{"formula": "Sc5Sb4Se", "sg": "I4/m", "case": "on the lattice of Sc5Sb4Te", "xc": "DFT (PBEsol)", "C33 [GPa]": 153.1, "C44 [GPa]": 27.65, "Poisson's ratio (Hill)": 0.245, "longitudinal acoustic velocity (polycrystalline average) [km/s]": 4.634, "polycrystalline transverse sound velocity [km/s]": 2.694, "θD from elastic constants [K]": 306.7}